Calculated properties

When substitutional sulfur on the arsenic site complexed with substitutional zinc on the gallium site in CuAu-I ordered In$_{0.5}$Ga$_{0.5}$As in #115 (In and Ga in alternate (001) planes (the real alloy is mostly random), charge 0) is calculated with r²SCAN, the Bader charge of Ga (one atom 4.3 Å from the defect's centre) is 0.68 e, the Bader charge of In (mean over 2 atoms 5.2 Å from the defect's centre) is 0.71 e, the Bader charge of As (one atom 5.2 Å from the defect's centre) is -0.69 e and the Bader charge of Ga (one atom 5.2 Å from the defect's centre) is 0.68 e.
We ran r²SCAN on substitutional copper on the gallium site complexed with substitutional tin on the gallium site in zinc-blende GaAs (charge -1) and found that its Bader charge of Ga (mean over 4 atoms 5.2 Å from the defect's centre) is 0.66 e and its Bader charge of Ga (one atom 5.9 Å from the defect's centre) is 0.66 e.
When substitutional gallium on the titanium site in TiN in #225 is calculated with r²SCAN, the Bader charge of Ga is 1.76 e, the magnetic moment of Ga is 0 μB and the shortest Ga-N distance is 2.09 Å.
We ran r²SCAN on substitutional sulfur on the oxygen site in beta-Ga$_2$O$_3$ in #12 (charge +4, on the O site with 3 Ga at 1.84 to 1.94 Å) (remark: metastable, as the same atoms form a lower defect) and found that its Bader charge of Ga (one atom 3.3 Å from the defect's centre) is 1.92 e, its Bader charge of O (one atom 3.4 Å from the defect's centre) is -1.28 e, its Bader charge of O (one atom 3.6 Å from the defect's centre) is -1.28 e and its Bader charge of O (one atom 3.9 Å from the defect's centre) is -1.29 e.
We ran r²SCAN on an iridium interstitial defect in wurtzite GaN (charge -1, atom: Ga with 2 N at 1.86 to 1.90 Å and 1 Ir at 2.19 Å, 2.2 Å from the defect) and found that its Bader charge of Ga (ground state) is 1.22 e and its change in the Bader charge of Ga (from the perfect crystal) is -0.39 e.
We ran r²SCAN on $\mathrm{Ga_{i}}$ diffusion in W$_2$N in #141 and found that its Bader charge of Ga (in the lowest state) is -0.53 e, its magnetic moment of Ga (in the lowest state) is 0 μB, its relaxation volume (in the lowest state) is 23.2 Å³, its shortest Ga-W distance (in the lowest state) is 2.33 Å and its shortest Ga-N distance (in the lowest state) is 2.88 Å.
We ran r²SCAN on amorphous Ru$_{50}$Zr$_{50}$ with one Ru atom replaced by Ga (mean over sites) (remark: a learned potential made the glass) and found that its Bader charge of Ga is -0.68 e, its Bader volume of Ga is 18.4 Å³, its magnetic moment of Ga is 0 μB and its distance from Ga to its nearest atom is 2.61 Å.
When an extra Ga atom in amorphous TiB2 (relaxed from the largest voids, mean over sites) is calculated with r²SCAN (remark: a learned potential made the glass), the Bader charge of Ga (at the easiest hop's saddle) is 0.09 e, the Bader volume of Ga (at the easiest hop's saddle) is 14.0 Å³, the magnetic moment of Ga (at the easiest hop's saddle) is 0 μB and the distance from Ga to its nearest atom (at the easiest hop's saddle) is 2.08 Å.
When Ga on Hf's site next to Ga on Hf's site in HfZrO4 in Pc (polar orthorhombic phase, Hf and Zr in alternate (001) planes, charge -2, atom: Ga with 6 O at 1.92 to 2.26 Å, part of the defect) is calculated with r²SCAN, the Bader charge of Ga (ground state) is 1.99 e.